## amorphous InGaZnO4, O atom (bonded to 1 In, 1 Ga and 2 Zn; 2.81 Å from the defect) at an O vacancy (charge +2; the missing O was bonded to 3 In and 1 Zn; nearest metals In at 2.2 Å, Zn at 2.3 Å, In at 2.4 Å, In at 2.6 Å and Ga at 3.1 Å)
HSE06 on r2SCAN geometries results
remark: such values missed their lab check; a learned potential made the glass
C_Q(¹⁷O): -3.16 MHz